DFT results

diamond cubic Si (space group Fd-3m), Ga on Si's site next to interstitial Mn, charge 0, spin 2, about Cs symmetry, nucleus: Si with 4 Si at 2.33 to 2.36 Å, 4.82 Å from the atom with the most spin, mean of 2 alike by DD-PBE0 on HSE06 geometries (remark: the isotropic part lacks core polarization) -> A_iso(²⁹Si) -5.17 MHz, anisotropic part b of the silicon-29 hyperfine interaction (where A∥ = a + 2b) -0.98 MHz
monoclinic hafnium oxide, Si_Hf–Y_Hf pair, charge 0, spin 1/2, about C1 symmetry, nucleus: Si with 5 O at 1.67 to 1.84 Å, part of the defect, 2.95 Å from the atom with the most spin by HSE06 hybrid DFT (remark: a lower, rearranged state exists; the isotropic part lacks core polarization) -> A_iso(²⁹Si) 17.7 MHz, anisotropic part b of the silicon-29 hyperfine interaction (where A∥ = a + 2b) -0.37 MHz
α-quartz SiO2 (space group P3221), Re on Si's site, charge +2, spin 1/2, about C2 symmetry, nucleus: Si with 4 O at 1.58 to 1.73 Å, 3.28 Å from the atom with the most spin, mean of 2 alike by PBEsol on HSE06 geometries (remark: the isotropic part lacks core polarization) -> A_iso(²⁹Si) -5.99 MHz, anisotropic part b of the silicon-29 hyperfine interaction (where A∥ = a + 2b) -1.09 MHz
zinc-blende silicon carbide, B_C–P_Si pair, 3C polytype, charge +1, spin 1/2, about Cs symmetry, nucleus: Si with 3 C at 1.87 to 1.90 Å and 1 B at 2.01 Å, 2.01 Å from the atom with the most spin, mean of 2 alike by DD-PBE0 on HSE06 geometries (remark: probably depends on the cell's size; the isotropic part lacks core polarization) -> A_iso(²⁹Si) -4.53 MHz, anisotropic part b of the silicon-29 hyperfine interaction (where A∥ = a + 2b) -13.5 MHz
beta-Si3N4 (space group P63/m), interstitial Ir, charge +1, spin 1, about S6 symmetry, nucleus: Si with 4 N at 1.72 to 1.76 Å, 3.47 Å from the atom with the most spin, mean of 6 alike by DD-PBE0 on HSE06 geometries (remark: the isotropic part lacks core polarization) -> A_iso(²⁹Si) 1.84 MHz, anisotropic part b of the silicon-29 hyperfine interaction (where A∥ = a + 2b) -0.30 MHz
zinc-blende SiGe, point defect Y_Si, an ordered alloy, charge 0, spin 1/2, about Cs symmetry, nucleus: Si with 4 Ge at 2.37 to 2.42 Å, 2.37 Å from the atom with the most spin, mean of 2 alike by PBEsol on HSE06 geometries (remark: sensitive to the k-mesh; the isotropic part lacks core polarization) -> A_iso(²⁹Si) -24.3 MHz, anisotropic part b of the silicon-29 hyperfine interaction (where A∥ = a + 2b) -1.66 MHz
hafnium silicate (HfSiO4) (space group I41/amd, tetragonal), P_Si–Si_Hf pair, charge 0, spin 1/2, about C1 symmetry, nucleus: Si with 3 O at 1.75 to 1.78 Å, part of the defect and with the most spin by DD-PBE0 on HSE06 geometries (remark: the isotropic part lacks core polarization) -> A_iso(²⁹Si) -2663 MHz, anisotropic part b of the silicon-29 hyperfine interaction (where A∥ = a + 2b) -46.9 MHz
α-alumina (space group R-3c, rhombohedral), Mg_Al–Si_Al pair, charge +1, spin 1/2, about C1 symmetry, nucleus: Si with 6 O at 1.76 to 1.89 Å, part of the defect, 5.56 Å from the atom with the most spin by r²SCAN on HSE06 geometries (remark: the isotropic part lacks core polarization) -> A_iso(²⁹Si) 0.08 MHz, anisotropic part b of the silicon-29 hyperfine interaction (where A∥ = a + 2b) -0.07 MHz